Computed values

formula & case & functional & remark & result \\
\hline
densified amorphous SiO2 & one H2 molecule, at one cell's lowest site, centred 2.64 Å from the nearest atom of the undisturbed glass, closest contact H to O 2.47 Å, at rest & r²SCAN+rVV10 & the glass is a bond-switching model & q$_{Bader}$(molecule) 0.00 e; molecular bond length d 0.745 angstrom; largest shift in position of a host atom 0.07 angstrom; distortion energy of the glass matrix 0.01 eV \\
isolated slab with 2 metal-atom layers built from bulk P42/nmc Hf$_{0.5}$Zr$_{0.5}$O$_2$ in the (001) orientation & indexing cell 3.6 × 3.6 × 5.2 Å, alternate-plane Hf/Zr order, substitution per face: 2 × (2 F for one O) per 26 Å² & r²SCAN+rVV10 & not checked against measurements; the film left that phase as it relaxed, and what it became depends on the search & mean QTAIM charge of the cations in cation plane 1 from the surface (top and bottom averaged) 2.78 e \\
zinc blende GaN with La on 16.7% of the cation sites & stress-free, one quasi-random Ga40La8N48 cell & r²SCAN & not checked against measurements & ΔE relative to wurtzite 39.8 meV per formula unit \\
tetragonal (P42/nmc) HfO2 with La on 6.25% of the cation sites and compensating vacancies on 1.56% of the O sites & clamped to the polar phase's (111) plane at +1% biaxial strain, in its own lowest orientation, one quasi-random Hf30La2O63 cell & LDA & the same calculation in r2SCAN+rVV10 missed its lab check; the tetragonal cell is distorted, and is tetragonal only on average & mean static k value at fixed strain 31.3; clamped out-of-plane static dielectric constant, with the fourfold axis tilted about 55° from the normal 27.3; lowest principal low-frequency permittivity at constant strain, electronic plus ionic 24.0; middle eigenvalue of the static dielectric tensor at fixed strain 30.7; highest principal static k value at fixed strain 39.2 \\
dissociative ionization of gas-phase CrOBr$_2$ by electron impact to give CrBr$_2$⁺ + O + 2e⁻ & - & CCSD(T)//ωB97X-D3(BJ) & not checked against measurements; some of this molecule's thresholds have a large triples correction; spin-contaminated & thermochemical onset at 0 K 14.35 eV \\
polar orthorhombic (Pca21) Hf$_{0.5}$Zr$_{0.5}$O$_2$ with Ga on 12.5% of the cation sites and Ta on 12.5% of the cation sites & fully relaxed Hf$_{12}$Zr$_{12}$Ga$_4$Ta$_4$O$_{64}$ supercell, one special quasi-random structure & HSE & not checked against measurements; the polar phase is strongly distorted & lattice parameter a 5.352 angstrom; lattice constant b 4.987 angstrom; c-axis lattice parameter 5.047 angstrom \\
the gas-phase ion-pair formation e⁻ + OsI2 → OsI⁺ + I⁻ + e⁻ & - & CCSD(T)//ωB97X-D3(BJ) & not checked against measurements & thermochemical onset at 0 K 8.17 eV \\
amorphous HfO$_2$ surface with an OH density of 6.7 nm⁻² & reaction O-[C4H12NSi]* + Hf(NMe2)4 → O-Hf(NMe2)3* + [C4H12NSi]NMe2 (Hf(NMe2)4 = tetrakis(dimethylamido)hafnium) at a full inhibitor layer of bis(dimethylamino)dimethylsilane (bound by SiMe2(NMe2)2 + H* → SiC4H12N* + C2H7N; 1.7 per nm²), less one molecule per cell,, slab cell with a surface area of 1.19 nm² & r²SCAN+rVV10 & not checked against measurements; one patch of a glass that a learned potential made; other bonds change too; the separated products may be too high & reaction energy from the separated reactants to the separated products -0.28 eV \\